Formula & Space group & System & Functional & Remark & Result \\
\hline
orthorhombic CoGe & Pnma & (100) face, 13.4 Å thick layer & BEEF-vdW & - & density of states within about 0.2 eV of the Fermi energy 0.782 states/eV per atom; spin polarisation near the Fermi level -28.47 %; largest atomic spin magnetic moment 1.242 μ_B \\
trigonal AlCo$_{2}$Si$_{2}$ & P$\bar{3}$m1 & substitutional In impurity at the Co site, on 1 of 12 sublattice sites & optB88-vdW & - & density of states within about 0.4 eV of the Fermi energy 0.262 states/eV per atom \\
tetragonal Rh$_{2}$Si$_{2}$Yb & I4/mmm & substitutional Pd impurity at the Rh site, on 1 of 10 sublattice sites & DFT (r2SCAN) & doubtful & unit-cell parameter c 9.984 angstrom \\
tetragonal AgBa$_{4}$Mg$_{3}$ & P4/mmm & substitutional In impurity at the Mg site (14-fold site), on 1 of 12 sublattice sites & DFT (r2SCAN) & doubtful & substitution energy E$_{sub}$ -1.0 eV \\
monoclinic Ga$_{8}$S$_{3}$SeTe$_{4}$ & Pm & substitutional P impurity at the Te site (site 4 of 4), on 1 of 8 sublattice sites & r2SCAN+D3(BJ) & - & cell length a 6.594 angstrom; b lattice parameter 3.831 angstrom; unit-cell parameter c 16.29 angstrom; ⟨d$_{NN}$⟩ (dopant site, 3-fold coordination) 2.333 angstrom; change in cell volume per atom -2.951 % \\
monoclinic Pt$_{3}$Se$_{4}$Te$_{2}$ & Cm & nanosheet, 2 ML & rVV10 & - & energy of cleavage 0.6 J/m^2 \\
monoclinic KLiO$_{2}$Zn & C2/m & substitutional Fe impurity at the Zn site, on 1 of 6 sublattice sites & DFT (r2SCAN) & - & net spin magnetization integrated over the cell 4 μ_B; largest atomic spin magnetic moment 3.263 μ_B \\
hexagonal BiInMg$_{14}$ & P$\bar{6}$m2 & substitutional Ca impurity at the Mg site (next to 1 Bi, 1 In and 10 Mg), on 1 of 42 sublattice sites & AM05 & doubtful: it includes the strain energy of another functional's geometry & substitution energy E$_{sub}$ -0.3 eV \\
hexagonal O$_{3}$PbRu & P6$_{3}$mc & - & DFT-PBEsol & - & average volume per atom 15 Å³ per atom \\
Zr3TiV6Ir2 & R3m & - & PET-MAD-S 1.6 (machine-learned potential) & - & bulk elastic modulus 145 GPa \\
monoclinic Co$_{5}$Pt$_{2}$ & C2/m & - & N12 & - & density of states within about 0.2 eV of the Fermi energy 1.077 states/eV per atom; spin polarisation near the Fermi level -69.82 %; largest atomic spin magnetic moment 1.660 μ_B \\
tetragonal As$_{2}$In$_{5}$PSb$_{2}$ & I$\bar{4}$m2 & - & DFT-PBEsol & - & bulk elastic modulus 52 GPa \\
trigonal N$_{6}$Nb$_{4}$TaZr & P3m1 & neutral vacancy on the Nb sublattice (site 3 of 4), pure-element reservoirs, 48-atom supercell & BEEF-vdW & doubtful: it includes the strain energy of another functional's geometry & defect formation enthalpy ΔH$_{f}$ 2.2 eV \\
rhombohedral AgInSc$_{4}$Zn$_{2}$ & R$\bar{3}$m & substitutional Ga impurity at the Zn site, on 1 of 8 sublattice sites & DFT (LDA) & doubtful: it includes the strain energy of another functional's geometry & substitution energy E$_{sub}$ -0.6 eV \\
orthorhombic AgAl$_{4}$Au$_{3}$La$_{2}$ & C222 & substitutional In impurity at the Al site (site 2 of 3), on 1 of 12 sublattice sites & r2SCAN+SOC & - & density of states within about 0.4 eV of the Fermi energy 0.490 states/eV per atom \\
monoclinic Mg$_{3}$Se$_{3}$TeZn & Pm & - & PET-OMAD-S (machine-learned potential) & - & average volume per atom 27 Å³ per atom \\